First-principles data

## polar orthorhombic (Pca21) ZrO2 with Er on 12.5% of the cation sites and compensating vacancies on 3.12% of the O sites, stress-free, one quasi-random Zr28Er4O62 cell
r²SCAN+rVV10 results
remark: a more distorted form of the stress-free polar phase is lower
density: 6.314 g/cm³
effective polar vibrational mode frequency: 290 1/cm

## metallic rhodium (Rh) [Fm-3m], Si randomly substituted for Rh, 5.8 per 100 lattice sites
GGA-PBEsol results
density: 12.2 g/cm³
(V − V_perfect)/V_perfect at equal number of lattice sites (uncertainty ≥ 0.5 pp): -0.5 %